DFT results

r2SCAN-D4//PBE0-D3(BJ) gives the gas-phase reaction GaCl2(StBu) → GaCl2(SH) + Me2C=CH2 (remark: not checked against measurements) a reaction enthalpy at 298 K of 77.3 kJ/mol. PBE0-D3(BJ)//ωB97X-D3(BJ) predicts that the gas-phase reaction Hf(CH3)2Cp2 + C6H5OH → Hf(OC6H5)(CH3)Cp2 + CH4 (second reactant: a molecular model of a phenolic hydroxyl; surface modeled: an oxidised carbon mask, or a resist) (remark: not checked against measurements) has a reaction enthalpy at 298 K of -180.2 kJ/mol. ωB97M-V//ωB97X-D3(BJ) gives the gas-phase reaction Al(CH3CH(CH3)O)(CH3)2 + cyclo[OSiH2OSiH2OSiH2OSiH2] → Al(OSiH2OSiH2OSiH2OSiH2CH3)(CH3CH(CH3)O)(CH3) (second reactant: a molecular model of a siloxane ring of four Si; surface modeled: silica) (remark: not checked against measurements; the new group bends back onto the metal, which a surface may not allow) a reaction enthalpy at 298 K of -141.4 kJ/mol, a Gibbs energy of reaction at 100 °C and 1 bar of -56.7 kJ/mol, a Gibbs energy of reaction at 200 °C and 1 bar of -34.8 kJ/mol, a Gibbs energy of reaction at 300 °C and 1 bar of -13.3 kJ/mol and a Gibbs energy of reaction at 400 °C and 1 bar of 7.9 kJ/mol. ωB97M(2)//PBE0-D3(BJ) predicts that the gas-phase reaction CoH(PF3)4 → Co(PF3)4 + H (remark: not checked against measurements; far from the other functionals) has a reaction enthalpy at 298 K of 356.4 kJ/mol. ωB97M-V//ωB97X-D3(BJ) predicts that the gas-phase oxidative addition Ru(dmbd)(CO)2 + SiH2Cl2 → RuH(SiHCl2)(dmbd)(CO)2 (dmbd: 2,3-dimethylbutadiene) (remark: this method missed its lab check on transition metals' reaction enthalpies; the bond is only partly broken in the product) has a reaction enthalpy at 298 K of -134.2 kJ/mol, a Gibbs energy of reaction at 100 °C and 1 bar of -63.4 kJ/mol, a Gibbs energy of reaction at 200 °C and 1 bar of -43.9 kJ/mol, a Gibbs energy of reaction at 300 °C and 1 bar of -24.6 kJ/mol and a Gibbs energy of reaction at 400 °C and 1 bar of -5.4 kJ/mol. ωB97M-V//PBE0-D3(BJ) predicts that the gas-phase reaction Zn(C2H5)(acac) → Zn(C2H5)(CH3) + CH3C(O)CHCO (acac: acetylacetonate) (remark: not checked against measurements) has a reaction enthalpy at 298 K of 225.5 kJ/mol. ωB97M-V//PBE0-D3(BJ) predicts that the gas-phase reaction BMe2(NHiPr) → BHMe2 + HN=CMe2 (remark: not checked against measurements) has a reaction enthalpy at 298 K of 215.1 kJ/mol, a Gibbs energy of reaction at 298 K and 1 bar of 160 kJ/mol, a Gibbs energy of reaction at 500 K and 1 bar of 122 kJ/mol and a Gibbs energy of reaction at 700 K and 1 bar of 84 kJ/mol. RPBE//PBE0-D3(BJ) gives the gas-phase reaction Al(EtCp)(CH3)2 → Al(CH3)3 + cyclo[C(CH2)CHCHCHCH] (remark: not checked against measurements) a reaction enthalpy at 298 K of 90.0 kJ/mol. RPBE//PBE0-D3(BJ) gives the gas-phase reaction Ni(CH2CHCH2)Cp → NiHCp + CH2CCH2 (remark: not checked against measurements) a reaction enthalpy at 298 K of 255.3 kJ/mol. CCSD(T)//PBE0-D3(BJ) predicts that the gas-phase reaction MgH2 + NH3 → MgH(NH2) + H2 (remark: not checked against measurements) has a reaction enthalpy at 298 K of -50.7 kJ/mol. ωB97M-V//ωB97X-D3(BJ) predicts that the exchange reaction Pt(CH$_3$)$_2$(CO)$_2$(g) + Si$_2$H$_6$(g) → PtH(CH$_3$)(CO)$_2$(g) + CH$_3$SiH$_2$SiH$_3$(g) (remark: not checked against measurements) has a reaction enthalpy at 298 K of -42.7 kJ/mol, a Gibbs energy of reaction at 100 °C and 1 bar of -50.0 kJ/mol, a Gibbs energy of reaction at 200 °C and 1 bar of -52.0 kJ/mol, a Gibbs energy of reaction at 300 °C and 1 bar of -54.1 kJ/mol and a Gibbs energy of reaction at 400 °C and 1 bar of -56.2 kJ/mol. PBE0-D3(BJ)//ωB97X-D3(BJ) gives the gas-phase abstraction Ru(EtCp)2 + H → Ru(cyclo[C(CHCH3)CHCHCHCH])(EtCp) + H2 (remark: the same calculation in ωB97M-V missed its lab check on transition metals' reaction enthalpies) a reaction enthalpy at 298 K of -54.7 kJ/mol. r2SCAN-D4//ωB97X-D3(BJ) gives the exchange reaction SiCl$_4$(g) + BH$_3$(g) → SiHCl$_3$(g) + BH$_2$Cl(g) (remark: not checked against measurements) a reaction enthalpy at 298 K of -14.1 kJ/mol. CCSD(T)//ωB97X-D3(BJ) gives vapor-phase SiH₄ addition to WO₂Cl₂ producing WH(O)(SiH₃O)Cl₂ (remark: not checked against measurements) a reaction enthalpy at 298 K of -44.1 kJ/mol. ωB97M-V//PBE0-D3(BJ) predicts that the gas-phase reaction Zn(N(CH3)2)(C2H5) → ZnH(C2H5) + CH3NCH2 (remark: not checked against measurements) has a reaction enthalpy at 298 K of 100.2 kJ/mol. CCSD(T)//PBE0-D3(BJ) predicts that the gas-phase reaction Ti(nBu)Cl3 → TiHCl3 + C4H8 (C4H8: 1-butene) (remark: not checked against measurements) has a reaction enthalpy at 298 K of 144.0 kJ/mol. PW6B95-D3(BJ)//ωB97X-D3(BJ) gives the protonolysis reaction AlH(CH$_3$)$_2$(g) + HCOOH(g) → Al(HCOO)(CH$_3$)$_2$(g) + H$_2$(g) a reaction enthalpy at 298 K of -201.9 kJ/mol. ωB97M(2)//PBE0-D3(BJ) gives the gas-phase reaction SnH3(OEt) → SnH4 + MeCHO (remark: not checked against measurements) a reaction enthalpy at 298 K of 75.6 kJ/mol. ωB97M-V//PBE0-D3(BJ) gives the gas-phase reaction SiH3OCH(CH2N(CH3)2)(CH3) → SiHOCH(CH2N(CH3)2)(CH3) + H2 (remark: not checked against measurements) a reaction enthalpy at 298 K of 115.1 kJ/mol. r2SCAN-D4//PBE0-D3(BJ) predicts that the gas-phase reaction Hf(MeCp)2Me(OMe) + H2O → Hf(MeCp)2(OH)(OMe) + CH4 (remark: not checked against measurements) has a reaction enthalpy at 298 K of -152.3 kJ/mol. ωB97M(2)//PBE0-D3(BJ) predicts that the gas-phase reaction BH2(OSiMe3) → BH + SiMe3(OH) (remark: not checked against measurements) has a reaction enthalpy at 298 K of 496.6 kJ/mol. PBE0-D3(BJ) gives the gas-phase reaction SiH3(OtBu) → SiH3(OH) + Me2C=CH2 (remark: not checked against measurements) a reaction enthalpy at 298 K of 65.1 kJ/mol and a reaction entropy at 298 K and 1 bar of 171 J/(mol K). CCSD(T)//ωB97X-D3(BJ) gives the gas-phase ligand exchange TiBr4 + SiCl4 → TiBr3Cl + SiBrCl3 (remark: not checked against measurements) a reaction enthalpy at 298 K of 10.0 kJ/mol. PBE0-D3(BJ) gives the gas-phase reaction In(NEt2)3 → In(NHEt)(NEt2)2 + C2H4 (remark: not checked against measurements) a reaction enthalpy at 298 K of 90.0 kJ/mol and a reaction entropy at 298 K and 1 bar of 169 J/(mol K). rev-vdW-DF2//PBE0-D3(BJ) predicts that the gas-phase reaction cyclo[CH2CH2CH2CH2CH2] → cyclo[CH2CH2CH2CHCH] + H2 (remark: not checked against measurements) has a reaction enthalpy at 298 K of 101.0 kJ/mol. CCSD(T)//ωB97X-D3(BJ) gives the reaction Pt(CH$_2$CHCH$_2$)$_2$(g) + SiH$_4$(g) → Pt(CH$_2$CHCH$_2$)(SiH$_3$)(g) + CH$_3$CHCH$_2$(g) (remark: not checked against measurements) a reaction enthalpy at 298 K of 65.4 kJ/mol. r2SCAN-D4//ωB97X-D3(BJ) predicts that the gas-phase insertion reaction of SiCl$_2$ with Zn(CH$_3$)$_2$ giving Zn(SiCl$_2$CH$_3$)(CH$_3$) has a reaction enthalpy at 298 K of -197.6 kJ/mol. CCSD(T)//ωB97X-D3(BJ) predicts that the gas-phase ligand exchange InCp + AlCl3 → InCl + AlCpCl2 (remark: not checked against measurements) has a reaction enthalpy at 298 K of 46.7 kJ/mol. CCSD(T)//PBE0-D3(BJ) predicts that the gas-phase reaction GaCl2(NiPr2) → GaCl2(NHiPr) + propene (remark: not checked against measurements) has a reaction enthalpy at 298 K of 67.5 kJ/mol. PBE0-D3(BJ)//ωB97X-D3(BJ) predicts that the exchange reaction Ga(CH$_3$)$_3$(g) + AlH$_3$(g) → GaH(CH$_3$)$_2$(g) + AlH$_2$(CH$_3$)(g) (remark: not checked against measurements) has a reaction enthalpy at 298 K of -13.0 kJ/mol. PW6B95-D3(BJ)//ωB97X-D3(BJ) gives the gas-phase protolysis Ru(dmpd)2 + HCl → Ru(dmpd)Cl + Hdmpd (Hdmpd: 2,4-dimethyl-1,3-pentadiene, dmpd: 2,4-dimethylpentadienyl) (remark: the same calculation in ωB97M-V missed its lab check on transition metals' reaction enthalpies) a reaction enthalpy at 298 K of 69.5 kJ/mol. rev-vdW-DF2//PBE0-D3(BJ) gives the gas-phase reaction CH3C(O)NCH2 → CH2NCO + CH3 a reaction enthalpy at 298 K of 270.5 kJ/mol.